Calculated properties

- aqueous Al–N cleavage intermediate of Al(NH₂)₂(NH₃)-NHAl(NH₂)₂(NH₃) (cluster model for AlN) with HF₂⁻ as the attacking species, 3 further explicit waters, etchant at 1 mol/L, a path on which the metal first binds the new group; at this point: with the bond whole and a new group other than water on the metal: ωB97M-V/SMD//B3LYP-D4 WBI of the Al–N bond to the leaving group 0.41, charge of the central Al in Knizia's intrinsic atomic orbital scheme 1.38 e, net atomic charge of the leaving N from IAO population analysis -1.00 e